Computed values

When a thin film exposing the (110) face of AlBeB (about 9 Å thick, with Zn for the outermost Al) is calculated with DFT (PBEsol), the work function is 4.96 eV.
We ran DFT (PBEsol) on a sheet of Ta3Te2S4 and found that its work function is 4.72 eV.
We ran DFT-LDA on a thin film exposing the (001) face of Al$_5$Cu (about 13 Å thick ({111} on the underlying cubic axes)) and found that its work function is 4.31 eV.
We ran DFT (PBEsol) on a (10-10) film of NiCu2Al3 (about 7 Å thick ({211} on the underlying cubic axes), with Co for the outermost Al) and found that its work function is 4.88 eV.
When the MoTiSi$_2$ (010) surface (space group No. 11) (4.0 Å film) is calculated with DFT (PBE), the work function is 4.15 eV.
We ran DFT (PBE) on the WC-type NbN (11$\bar{2}$0) surface (space group No. 187) (5.9 Å film) and found that its work function is 4.06 eV. As measured, NbN (phase not stated) has a work function of 3.92 eV.
When the MoSiC$_2$ (11$\bar{2}$0) surface (space group No. 156) (6.2 Å film) is calculated with r2SCAN meta-GGA, the work function is 4.60 eV.
When a thin film exposing the (0001) face of Bi (about 8 Å thick, with Sb for the outermost Bi) is calculated with DFT (PBE) (remark: doubtful), the work function is 4.69 eV.
When the YB$_{12}$ (001) surface (space group No. 225) (7.5 Å film) is calculated with r2SCAN meta-GGA, the work function is 5.27 eV. In experiments on YB12 (Fm-3m), the work function is 4.6 eV.
When the (110) surface of In (space group Fm-3m) (8.5 Å film) is calculated with DFT (PBE), the work function is 3.75 eV. When In (tetragonal, I4/mmm) is measured, the work function is 4.12 eV.
When the NiPdSi$_2$ (001) surface (space group No. 11) (11.8 Å film) is calculated with r2SCAN meta-GGA, the work function is 4.62 eV.
We ran r2SCAN meta-GGA on the MoW (010) surface (space group No. 74) (4.4 Å film) and found that its work function is 4.51 eV.